First-principles data

tetragonal CsBeNbSe4 (I-4) by HSE06 → computed bandgap energy 2.35 eV
Mg6SnO8 (P4332) by HSE06 → mean atomic volume 10.2 Å³ per atom
sinhalite (MgAlBO4) by HSE06 → computed bandgap energy 8.26 eV
orthorhombic lanthanum orthotantalate (Pbcm) by r2SCAN (remark: no self-trapped carrier was found) → energy gain on self-trapping of an excess electron 0.00 eV